## B2NAs (space group No. 115), biaxially strained by +2% in the (100) plane
r²SCAN results
lattice parameter c: 4.365 angstrom
volumetric mass density: 4.634 g/cc
mean NN distance: 1.797 angstrom
smallest first-neighbour distance of nitrogen: 1.722 angstrom
maximum distance from N to its first-shell neighbors: 1.759 angstrom
strain perpendicular to the (100) plane: -0.534 %